Simulation summary

When Hf₂Zr₃SiCN₃ [Imm2] is calculated with vdW-DF-C09 (remark: doubtful: it includes the strain energy of another functional's geometry), the formation energy referenced to the Immm phases of Hf₂Zr₃C₂N₃ and Hf₂Zr₃Si₂N₃ is 45.71 meV per atom.